Calculated properties

Compound  Case  Theory  Remark  Result
bare bixbyite In2O3(111)  reaction SiMe3(NMe2) → SiMe3* + NMe2* (dissociative adsorption), surface supercell of 1.78 nm²  r²SCAN+rVV10  -  Bader charge of the reacting In atom at the transition state 1.91 e; Bader charge of the reacting O atom at the transition state -1.45 e; Bader charge of the reacting Si atom at the transition state 2.95 e; Bader charge of the reacting N atom at the transition state -1.20 e
clean InP(110)  reaction PH2C(CH3)3(g) → PHC(CH3)3* + H* (dissociative adsorption; PHC(CH3)3 goes to the In atom and H to the P atom) at two bonded surface atoms (bare In and bare P), 1.47 nm² cell  r²SCAN+rVV10  charges from the smooth valence density  Bader charge of the reacting In atom at the transition state 0.88 e; Bader charge of the reacting H atom at the transition state 0.02 e